First-principles data

H2S on an a-HfO2 slab with a surface density of 6.7 F per nm², not dissociated, surface concentration 0.84E14 cm-2 by r2SCAN+rVV10 (remark: one small patch, and a learned potential made the glass; the surface is metastable, as it has a lower form) → shortest bond from adsorbate S to surface Hf 2.80 Å, largest change in d(S–H) from the free to the adsorbed molecule 0.006 Å